Computed values

beta-Si3N4, Ta(i), charge 0, spin 1/2, about S6 symmetry, nucleus: Si with 4 N at 1.73 to 1.74 Å, 5.76 Å from the atom with the most spin, mean of 6 alike by PBEsol on HSE06 geometries (remark: the isotropic part lacks core polarization) -> ²⁹Si isotropic hf coupling (Axx + Ayy + Azz)/3 0.75 MHz, ²⁹Si anisotropic hyperfine parameter b (with A∥ = a + 2b) -0.09 MHz
Si-I, Re(i), charge -1, spin 1, about Td symmetry, nucleus: Si with 4 Si at 2.36 Å, 6.08 Å from the atom with the most spin, mean of 24 alike by HSE06 hybrid DFT (remark: sensitive to the k-mesh; the isotropic part lacks core polarization) -> ²⁹Si isotropic hf coupling (Axx + Ayy + Azz)/3 -4.26 MHz, ²⁹Si anisotropic hyperfine parameter b (with A∥ = a + 2b) -0.28 MHz
4H-SiC (P63mc), Cu on Si's site, 4H polytype, charge +1, spin 1, on the hexagonal site of Si, about C1 symmetry, nucleus: Si with 4 C at 1.86 to 1.89 Å, 1.86 Å from the atom with the most spin by r2SCAN on HSE06 geometries (remark: rough, as it's sensitive to the k-mesh; the isotropic part lacks core polarization) -> ²⁹Si isotropic hf coupling (Axx + Ayy + Azz)/3 8.24 MHz, ²⁹Si anisotropic hyperfine parameter b (with A∥ = a + 2b) -0.59 MHz
alpha-quartz SiO2, F(O)–v(Si) center, charge -2, spin 1/2, about C1 symmetry, nucleus: Si with 4 O at 1.60 to 1.65 Å, 1.6 Å from the atom with the most spin by DD-PBE0 on HSE06 geometries (remark: HSE06, which gave the structure, may spread the hole too far; the isotropic part lacks core polarization) -> ²⁹Si isotropic hf coupling (Axx + Ayy + Azz)/3 40.3 MHz, ²⁹Si anisotropic hyperfine parameter b (with A∥ = a + 2b) -1.71 MHz